According to DFT-r2SCAN, tetragonal titanium vanadium nitride (Ti$_4$VN$_4$) [I4/m] has an elastic stiffness C16 of 8.9 GPa.
According to DFT-r2SCAN, monoclinic Zr-Co-In compound Zr$_4$Co$_2$In$_5$ [P2/m] has an elastic stiffness C11 of 169 GPa, an elastic stiffness C12 of 58.4 GPa, an elastic stiffness C13 of 59.7 GPa, an elastic stiffness C22 of 169 GPa, an elastic stiffness C23 of 69.4 GPa and an elastic stiffness C33 of 186 GPa.
According to DFT-r2SCAN, monoclinic vaterite (CaCO$_3$) [C2/c] has an average net Bader charge per Ca atom of 1.67 e, an average net Bader charge per C atom of 2.38 e and an average net Bader charge per O atom of -1.35 e.
According to DFT-r2SCAN, Sr2ZrF8 [C2/m] has an electron effective mass along b of 7.2 m₀.
According to DFT-HSE06, K2VBr4 [Cmmm] has a calculated bandgap energy of 3.92 eV.
At the DFT-r2SCAN level, LaNi2SnGe [P4/nmm] shows a width of the hyperbolic frequency range of 0.00 eV and an absorptive part ε$_2$ of the interband dielectric function averaged from 800 to 2500 nm of 27.
According to DFT-HSE06, rutile-type CaBr$_2$ [P4$_2$/mnm] has a calculated bandgap energy of 5.81 eV.
At the DFT-HSE06 level, tetragonal scandium hafnium tungsten oxide (ScHfWO$_6$) [P4$_2$nm] shows a calculated minimum direct band gap of 1.91 eV.
At the DFT-r2SCAN level, Ti5ZnGa4 [P4/mmm] shows a zinc electric field gradient (V$_{zz}$) of -4.67 ×10²¹ V/m², an EFG asymmetry (Zn) of 0.00, a modulus of the zinc nuclear quadrupole coupling e²Qq/h of 13.8 MHz and a maximum zinc nuclear quadrupole resonance (NQR) frequency of 4.14 MHz.
According to r²SCAN+U, CuRuF6 [P-1] has an energy above the convex hull of 0.0 meV per atom and a mass density of 4.66 g/cm3.
At the DFT-r2SCAN level, orthorhombic manganese iron phosphide (MnFe$_3$P$_2$) [Pmc2$_1$] shows a calculated bandgap energy of 0.00 eV.
According to DFT-HSE06, monoclinic lanthanum aluminum telluride (LaAlTe$_2$) [Pm] has a calculated bandgap energy of 0.66 eV.